Ta₂Mn₃Se₈ (Pbam, no. 55) was studied in r²SCAN, where its volume per atom equals 23.3 Å3/atom.
C₇H₅Cl₂NO (P-1, no. 2) was studied in r2SCAN+rVV10, where its volume per atom equals 11.4 Å3/atom.
Within r²SCAN, CrIrAl2 (Fm-3m) is found to have a volume per atom of 13.7 Å3/atom.
Within r²SCAN, Al₆GaZn₈ (P-3, no. 147) is found to have a volume per atom of 16.1 Å3/atom.